| Compound | Space group | Functional | Net magnetic moment [μB/atom] |
|---|---|---|---|
| Ti<sub>3</sub>Mo<sub>2</sub>Ga<sub>2</sub>C<sub>4</sub> | #166 | r2SCAN | 0.0 |